| Compound | Space group | Theory | Result |
|---|---|---|---|
| Zn4RbP3 | No. 166 | r²SCAN | mass density 4.43 g cm⁻³; decomposition energy (negative if stable) 11 meV/atom; crystal binding energy relative to isolated atoms 2.50 eV per atom |
| La10MgGa9O30 | P-1 | r²SCAN | magnetic moment 0.00 Bohr magnetons per atom |